DFT results

Crystal  Symmetry  Theory  K_0 [GPa]  measured
NbZn  P4/mmm  DFT-r2SCAN  157  -
Gd2Rh3Ga  R-3m  DFT-r2SCAN  138  -
Lu2NiPt  Amm2  DFT-r2SCAN  108  -
Mg3Ti4Nb2N9  I4_1/a  DFT-r2SCAN  254  -
GdH3  P6_3/mmc  DFT-r2SCAN  84  GdH3 (hexagonal (hcp metal sublattice)): bulk modulus = 80 GPa (pressure derivative fixed at 4, equation of state fit)
VReO6  Pc  r2SCAN+rVV10  49  -
Pb2ThKrO4  P4/mmm  r2SCAN+rVV10  29  -
Pt5Al2Si  Pbam  DFT-PBE  191  -